First-principles data

DFT-PBEsol run on polar o-Hf₀.₅Zr₀.₅O₂ with 6.25% of the cations replaced by Sr and 3.12% of the O sites left vacant as compensation, (001) film, -2% epitaxial strain, one Hf₁₅Zr₁₅Sr₂O₆₂ SQS supercell (remark: not checked against measurements) finished: cell parameter a = 5.160 Å, unit-cell dimension along the b axis = 4.939 Å, unit-cell edge c = 5.178 Å